compound, space group, system, functional, volume [Å³/atom]
Y2Sc2InN5, P1, "P1-ordered, unlike-pair fraction 53%", MACE-MPA-0 (machine-learned potential), 13.1
Mn3ZnC, Pm-3m, "AFM, alternating (111) planes", PBEsol, 10.8
TbPr2Ru8Fe3, Immm, -, PBE, 17.3
Ag3Ga3Sn2, Pmm2, -, PET-OMat-S (machine-learned potential), 20.8